DFT results

the aqueous oxidation of the Si-H bond of Si(OSiH3)2(SiH3)-H (a cluster model of silicon's native oxide) by H2SO5, 3 further explicit waters, etchant at 1 mol/L, its parts already together, multistep oxidation
functional: ωB97M-V/SMD//B3LYP-D4
remark: this method missed its lab check
reactant complex (RC) electronic energy relative to infinitely separated reactants: -30.5 kJ mol⁻¹
electronic energy of the first transition structure (Si–O formation accompanied by 3 H transfers) measured from the reactants at infinite separation: 32.0 kJ mol⁻¹
electronic energy of the second transition state relative to the separated reactants (H-O forms, Si-H breaks, O-O breaks and 3 H transfers): 62.7 kJ/mol
electronic energy of the product complex relative to the isolated reactants: -509.2 kJ mol⁻¹

W (Pm-3n, no. 223), vacancy-assisted Ge migration, on W's site, paired with a vacancy of W
functional: PBEsol on r²SCAN geometries
remark: not checked against measurements
migration energy for three-dimensional diffusion: 2.75 eV
energy of the highest solute–vacancy exchange transition state above the lowest-energy solute–vacancy pair: 1.49 eV
impurity–vacancy binding energy (positive if attractive): 0.42 eV

CH3CH* dissociation to CH3* + CH* on NiAl(100)-Al
functional: rev-vdW-DF2
remark: this method missed its lab check
activation barrier relative to the adsorbed reactant: 1.96 eV

Si-H bond oxidation by H2O2 with NH3 in aqueous solution, Si(GeH3)3-H cluster model of SiGe, 3 further explicit waters, etchant at 1 mol/L, its parts already together, multistep oxidation
functional: ωB97M-V/SMD//B3LYP-D4
remark: this method missed its lab check; the change with temperature is unreliable; probably too high, as this functional overestimates saddles with a long O-O bond
maximum Gibbs energy rise from the reactants or any minimum to a later transition state at 80 °C: 131.6 kJ mol⁻¹
log10 of the reaction rate per bond in 1/s from the Eyring equation at 80 °C with the preassociated etchant complex at 1 M: -6.6

La2O3(0001) (hexagonal, hydroxylated, 10.0 OH/nm²), surface O atom (bonded to 5 La; 3.3 Å below the adsorbate-free surface's top heavy atom) beside reacted HCOOH (split into CHO2 (on La) and H (on O)), coverage 0.83 per nm²
functional: r²SCAN ΔSCF on r²SCAN+rVV10 geometries
remark: its lab check passed, but had no case like this; one of several forms of this termination; the surface is metastable, as it has a lower form; the substrate's O line converged slowly; other products may be lower
O 1s initial-state shift vs. the substrate line: -0.11 eV

gaseous Cr(CO)4(CNMe)⁺, quartet, cation of: tetracarbonyl(methyl isocyanide)chromium
functional: ωB97X-D3(BJ)
remark: a ground state's spin is unsure
shortest Cr–C bond length (central atom to ligand): 2.022 angstrom
longest Cr–C distance from the central atom to a ligand: 2.162 angstrom
smallest carbon–chromium–carbon angle: 88 deg
maximum C-Cr-C angle: 162 deg

tetragonal rutile SnO2, Cd_Sn defect, charge -1, spin 1/2, about C2h symmetry
functional: DD-PBE0 on HSE06 geometries
total spin-up minus spin-down population of the Cd atoms: 0.14 electrons
total spin-up minus spin-down population of the O atoms: 0.87 electrons
total spin-up minus spin-down population of the Sn atoms: -0.01 electrons

SiH3Cl* → SiH3* + Cl* on Si-terminated NbSi2(10-12) with 13.7 Si/nm² preadsorbed, 1.53 nm² cell
functional: rev-vdW-DF2
remark: this method missed its lab check on clean surfaces' barriers; the layer has a lower arrangement that the search missed; it binds differently on the clean surface
transition-state destabilization relative to the clean surface, both energies referenced to the gas (positive = less stable): 1.00 eV

zinc-blende ZnS(110) with a monolayer of H2S (one per top-layer Zn) that is one-third dissociated to SH and H, surface S atom (bonded to H and Zn; accepting an H bond from N, donating an H bond to S; level with the adsorbate-free surface's top heavy atom) beside reacted SiMe3(NMe2) (turned into C5H16NSi (with H from the slab, with no bond to the surface)), coverage 0.82 per nm²
functional: HSE06 ΔSCF on r²SCAN+rVV10 geometries
remark: its lab check passed, but had no case like this; the surface is metastable, as it has a lower form; other products may be lower
EB(S 2p3/2) (adsorbate-free surface E_vac = 0, calibrated to one experimental line): 166.56 eV
S 2p3/2 relative binding energy (substrate line set to zero): 0.20 eV

diamond cubic Si, (Al_Si + O_i) complex, net spin 0 μB at charge +1 and 1 μB at charge 0
functional: r²SCAN
remark: one charge is never the lowest (negative U); one charge would lose its carrier to a band; this method missed its lab check
(+/0) level relative to the valence band maximum: -0.08 eV
(+/0) level's depth below the conduction band minimum: 0.86 eV

Hf0.5Zr0.5O2:(Y,Ta) in the polar Pca2₁ phase, on 6.25% and 6.25% of cation sites respectively, (001) film at +2% biaxial strain, one quasi-random Hf14Zr14Y2Ta2O64 cell, uniform polarization reversal with the polar and spacer layers swapping roles
functional: r²SCAN
remark: the same calculation in r2SCAN+rVV10 missed its lab check; real films switch at far lower fields
intrinsic Ec from the steepest slope of the path (forward): 27.1 MV/cm
ideal coercive field from the steepest point of the switching energy profile, backward: 23.8 MV/cm

amorphous In-Ga-Zn oxide (In:Ga:Zn = 5:1:6), O atom (bonded to 1 In and 3 Zn; 3.20 Å from the defect) at an O vacancy (charge 0; the missing O was bonded to 1 In and 2 Zn; nearest metals In at 1.3 Å, Zn at 1.7 Å, Zn at 2.7 Å, Zn at 2.8 Å and Zn at 3.2 Å)
functional: HSE06 on r²SCAN geometries
remark: such values missed their lab check; a learned potential made the glass; includes a lasting rearrangement of the glass
C_Q(¹⁷O): 2.38 MHz

Zn4SeS3 (P-43m, no. 215), Cu_Zn defect, an ordered alloy
functional: r²SCAN
remark: this charge state isn't settled
Bader charge of the Cu atom in charge state +1: 0.72 e

ScAl7N8 (Cm), Ir on Al's site, an ordered alloy, on the 2a site with 4 N neighbours at a mean 1.91 Å
functional: DD-RSH-CAM
shortest Ir–N bond length, q = +3: 1.85 angstrom
magnitude of the Ir displacement from its lattice site for defect charge +3: 0.28 angstrom
shortest Ir–N bond length, q = +2: 1.87 angstrom
magnitude of the Ir displacement from its lattice site for defect charge +2: 0.36 angstrom
shortest Ir–N bond length, q = +1: 1.96 angstrom
magnitude of the Ir displacement from its lattice site for defect charge +1: 0.36 angstrom

Ge(100)-(2×1), with one Cl on each dimer atom, C atom (in C8H24HfN4; bonded to 3 H and N; C-N 1.48 Å; one of 2 alike) of reacted Hf(NMe2)4 (turned into C8H24ClHfN4 (with Cl from the slab, on Ge)), coverage 0.78 per nm²
functional: PBEsol ΔSCF on r²SCAN+rVV10 geometries
remark: its lab check passed, but had no case like this; other products may be lower
EB(C 1s) (adsorbate-free surface E_vac = 0, calibrated to one experimental line): 290.50 eV

MoN (Pnma, no. 62), bound S–vacancy pair, with the vacancy on the N site,, S next to 6 Mo and 6 N
functional: r²SCAN
remark: rough, from a coarse k-mesh
defect relaxation volume: 9.8 Å^3